First-principles data

Mn3Ti3S8 in R-3m, no. 166 by r2SCAN -> G-modulus 29.1 GPa, E 77.7 GPa, negative ratio of transverse to axial strain 0.34, mass density 3.47 g/cm^3, bulk modulus B 78.6 GPa, elastic anisotropy index Aᵁ 0.63
Y3Mg3CuAgZn in P-6, no. 174 by r2SCAN -> G-modulus 26.6 GPa, E 69.7 GPa, negative ratio of transverse to axial strain 0.31, mass density 4.72 g/cm^3, bulk modulus B 61.4 GPa, elastic anisotropy index Aᵁ 1.3
AuCu3-type LaBi3 by r²SCAN+rVV10 -> G-modulus 14.3 GPa, E 39.8 GPa, negative ratio of transverse to axial strain 0.39, mass density 10.3 g/cm^3, bulk modulus B 58.9 GPa, elastic anisotropy index Aᵁ 2.9
Ag2AlTeSe4 in P1, no. 1 by r²SCAN+rVV10 -> G-modulus 10.3 GPa, E 26.9 GPa, negative ratio of transverse to axial strain 0.31, mass density 5.55 g/cm^3, bulk modulus B 17.9 GPa, elastic anisotropy index Aᵁ 4.4
Pd2AgAs in Cmcm, no. 63 by r2SCAN -> G-modulus 27.3 GPa, E 76.3 GPa, negative ratio of transverse to axial strain 0.40, mass density 10.1 g/cm^3, bulk modulus B 119 GPa, elastic anisotropy index Aᵁ 3.0
ZrPtSi2 in Cmcm, no. 63 by r2SCAN -> G-modulus 78.6 GPa, E 204 GPa, negative ratio of transverse to axial strain 0.30, mass density 8.66 g/cm^3, bulk modulus B 167 GPa, elastic anisotropy index Aᵁ 0.18
Mg2NbPt9 in P4/mmm, no. 123 by r2SCAN -> G-modulus 99.3 GPa, E 260 GPa, negative ratio of transverse to axial strain 0.31, mass density 17.2 g/cm^3, bulk modulus B 224 GPa, elastic anisotropy index Aᵁ 0.28
TbRu2P2 in I4/mmm, no. 139 by r2SCAN -> G-modulus 108 GPa, E 269 GPa, negative ratio of transverse to axial strain 0.24, mass density 9.02 g/cm^3, bulk modulus B 169 GPa, elastic anisotropy index Aᵁ 0.29